We ran MACE-MPA-0 (machine-learned potential) on V<sub>2</sub>Al<sub>5</sub>Zn intermetallic in Cmmm (remark: doubtful: the cell and its end members may not have kept one structure) and found that its mixing enthalpy with respect to I4/mmm VAl<sub>3</sub> and I4/mmm VZn<sub>3</sub> is -13.24 meV/atom.
We ran AM05 on V<sub>2</sub>AlZn<sub>5</sub> intermetallic in C222 (remark: doubtful: it includes the strain energy of another functional's geometry) and found that its mixing enthalpy with respect to I4/mmm VAl<sub>3</sub> and I4/mmm VZn<sub>3</sub> is 28.32 meV/atom.